Calculated properties

We ran PET-OMAD-S (machine-learned potential) on GeBi2S2Te2 (Imm2) and found that its lowest optical phonon at the zone centre (negative if imaginary) is -117.4 cm⁻¹.
When Au2Sn (Fm-3m) is calculated with BLYP, the formation energy is 0.12 eV per atom.
We ran PET-OMat-S (machine-learned potential) on InHfTi2N4 (P2/m) and found that its lowest optical phonon at the zone centre (negative if imaginary) is 83.56 cm⁻¹.
When L12 TiPd3 (biaxially strained by +1.2% in the (111) plane) is calculated with SevenNet-l3i5 (machine-learned potential) (remark: without LO-TO splitting), the highest zone-center phonon frequency is 213 cm⁻¹.
We ran MVS on Ti3In5 (Pmmm) and found that its density of states within about 0.2 eV of the Fermi level is 0.552 states/eV per atom.
We ran r²SCAN+rVV10 on Ti3HfSSe7 (Cm) and found that its formation energy is -1.40 eV per atom.
When Ta3ZrW2C3 (P3m1) is calculated with DFT-PBEsol, the formation energy is -0.47 eV per atom.
When WV2S6 (C2/m) is calculated with rev-vdW-DF2, the density of states within about 0.2 eV of the Fermi level is 0.413 states/eV per atom.
When 87R-SiC ((0001)-plane biaxial strain: +2.4%, cell clamped out of plane) is calculated with DFT (r2SCAN) (remark: doubtful: the result may have an error that comes from the set-up or the analysis), the hole mass (harmonic mean over directions) is 0.573 m_e. In the lab, unstrained SiC (α, P63mc) shows a hole mass of 1 m_e (weighted average).
When CoPt2Cu3 (Pmmm) (biaxially strained by +1% in the (001) plane) is calculated with r²SCAN-L, the density of states within about 0.2 eV of the Fermi level is 0.568 states/eV per atom, the spin polarisation near the Fermi level is -36.61 % and the largest spin moment on one atom is 1.937 μB.
We ran vdW-DF3-opt2 on BeAg2PbS4 (I-42m) and found that its volume is 21.7 Å³ per atom.
We ran DFT-PBEsol on HgPbSe (P3m1) (in the HgSnSe lattice) and found that its elastic constant C13 is 41.07 GPa, its elastic constant C33 is 55.16 GPa, its elastic constant C44 is 29.60 GPa, its Poisson's ratio (Hill average) is 0.334, its longitudinal speed of sound in a polycrystal is 2.506 km/s and its transverse speed of sound in a polycrystal is 1.250 km/s.
When Lu2HfN2S2 (I4/mmm) is calculated with DFT (r2SCAN), the hole mass (harmonic mean over directions) is 0.365 m_e.
When K2HfTaO6 (P4/mmm) is calculated with DFT (r2SCAN), the elastic constant C33 is 396.9 GPa, the elastic constant C44 is 78.64 GPa, the Poisson's ratio (Hill average) is 0.254, the longitudinal speed of sound in a polycrystal is 6.941 km/s, the transverse speed of sound in a polycrystal is 3.984 km/s and the elastic Debye temperature is 553.9 K.
We ran DFT-PBEsol on NaZnPbSb (F-43m) and found that its volume is 26.1 Å³ per atom.
When SiPb (I-4m2) is calculated with DFT (r2SCAN), the formation energy is 0.61 eV per atom.
When Sc2CuC2 (C2/m) (-1% uniaxial strain parallel to [001]) is calculated with DFT (r2SCAN), the computed band gap is 0.00 eV.
When Y5AgIn4 (P4/mmm) is calculated with BLYP (remark: doubtful: it includes the strain energy of another functional's geometry), the formation energy is -0.42 eV per atom.
We ran DFT-PBEsol on RhAgCu2 (Pmm2) and found that its density of states within about 0.2 eV of the Fermi level is 0.710 states/eV per atom.
We ran LAK on Mg3Pd4Hg2 (P-3m1) and found that its density of states within about 0.2 eV of the Fermi level is 0.332 states/eV per atom.
We ran TPSS on D024 TiPt3 (P63/mmc) ([0001], [11-20] shear strain component = +3.38%) and found that its density of states within about 0.4 eV of the Fermi level is 0.559 states/eV per atom.
When VMn2Ge (P4/mmm) ((100)-plane biaxial strain: +2.4%, cell clamped out of plane) is calculated with DFT (LDA), the computed band gap is 0.00 eV.
We ran PET-OMat-S (machine-learned potential) on FeCo2Ga4 (I4/mmm) (biaxially strained by -2.4% in the (001) plane) and found that its volume is 13.2 Å³ per atom.
When Sr2BiSbO4BrCl (Pm) (8 GPa) is calculated with hybrid DFT (HSE06), the computed smallest direct gap is 4.785 eV.